[ωB97X-D3(BJ)] reactant complex of the gas-phase protolysis Zr(N(CH3)2)4 + HCOOH → Zr(N(CH3)2)3(HCOO) + HN(CH3)2, singlet state: H–N distance (bond formed in the reaction) = 1.60 angstrom, H–N Mayer BO (bond made in the reaction) = 0.17
[B3LYP-D4/C-PCM] second transition state in the aqueous oxidation of the Si-Si bond of SiH(OH)-SiH2 in the ring SiH(OH)(SiH2)5 (a cluster model of amorphous silicon) by peracetic acid, 3 further explicit waters, etchant at 1 mol/L, multistep oxidation; at this point: Si-O forms, Si-Si breaks and O-O breaks: interatomic distance r(Si-Si) for the bond to the departing group = 2.446 angstrom, imag. freq. (abs. value) = 394 cm⁻¹
[PBE0-D3(BJ)//ωB97X-D3(BJ)] the gas-phase protolysis Mo((CH3)3CN)2Cl2 + HCOOH → Mo((CH3)3CN)2(HCOO)Cl + HCl (remark: the same calculation in ωB97M-V missed its lab check on transition metals' reaction enthalpies): 298 K reaction enthalpy = 29.1 kJ mol⁻¹
[r2SCAN+rVV10 on rescaled PBEsol geometries] Co (Fm-3m), close-packed B-type step (triangular microfacet) on the (111) surface, no reconstruction, monolayer-high, from the (553) vicinal surface with 9.2 Å wide terraces (remark: this method missed its lab check): energy to form one repeat length of step edge = 434 meV, step line energy = 175.0 meV/Å
[rev-vdW-DF2] α-cristobalite SiO2(101) with a single-silanol density of 4.9 nm⁻², band of the antisymmetric deformation of CH3 bonded to Si (6 modes per cell) at the reacting site before the step O-SiMe3* + ZrCl4 → O-ZrCl3* + SiMe3Cl (earlier: SiMe3(NMe2) binds at O-H and loses NMe2 as HNMe2), cell covering 1.6 square nanometres (remark: such values missed their lab check in r2SCAN+rVV10): intensity-weighted average harmonic wavenumber = 1414 cm⁻¹
[r2SCAN meta-GGA] Nb on Ta's site in amorphous Ir45Ta55, mean over sites (remark: this method missed its lab check; a learned potential made the glass; only 2 sites gave a value; sites were chosen for an easy hop of the host's atom): ΔQ relative to Ta self-diffusion (ΔE_m − E_b, vacancy mechanism, E_b > 0 for attraction) = -0.18 eV
[r2SCAN+rVV10] GeO2 glass, reaction Ge-O + HBr → Ge-Br + H-O of one molecule with one Ge-O bond, reactant state with the molecule at the site, one scissile bond of 1.74 Å picked for a low-energy TS, attacked Ge centre bearing 4 O, departing O bearing 2 Ge at 131° to the scissile bond (remark: a learned potential made the glass): Bader atomic charge Q of the attacked germanium centre = 2.49 e, leaving O Bader charge = -1.26 e, net atomic charge of the molecule's Br from Bader analysis = -0.15 e, Bader charge on the transferred H atom = 0.20 e
[HSE06 on r2SCAN+rVV10 geometries] BaZrO3 (perovskite, 8 f.u.) with 1 Y-for-Zr and 1 Nb-for-Zr substitutions, most stable configuration found, cell and ions fully relaxed, P4/m symmetry (remark: not checked against measurements): theoretical E_g = 4.10 eV